DFT results

- surface reaction MoF₆* + H* ⟶ MoF₅* + HF* on the Mo(111) slab: harmonic transition-state theory on optB88-vdW//rev-vdW-DF2 (remark: the same calculation in rev-vdW-DF2 missed its lab check on barriers; only an estimate, as no saddle converged; further bonds break past the saddle) log10 of the forward rate constant in s⁻¹ (200 °C, per site at unit coverages) 8.5, log10 of the forward rate constant in s⁻¹ (300 °C, per site at unit coverages) 8.9, log10 of the forward rate constant in s⁻¹ (400 °C, per site at unit coverages) 9.3, log10 of the backward rate constant in s⁻¹ (300 °C, per site at unit coverages) 5.8
- CH₄* → CH₃* + H* on Ru(0001) already carrying 13.8 × 10¹⁴ CH/cm², slab cell with a surface area of 1.02 nm²: harmonic transition-state theory on RPBE//rev-vdW-DF2 log10 of the forward rate constant in s⁻¹ (200 °C) -15.1, log10 of the forward rate constant in s⁻¹ (300 °C) -10.8, log10 of the forward rate constant in s⁻¹ (400 °C) -7.7, log10 of the backward rate constant in s⁻¹ (300 °C, per site at unit coverages) 12.4, log10 of the reaction probability per collision from the gas (300 °C, if the layer doesn't block it) -24.6